DFT results

Q: What does HSE06 give for monoclinic InScK2O4 (P2/m) (constrained to the K2TlInO4 lattice)?
A: The computed bandgap energy is 4.00 eV.

Task: estimate the r²SCAN result for monoclinic In2AlAg3Te6 (C2).
Answer: computed bandgap energy 0.45 eV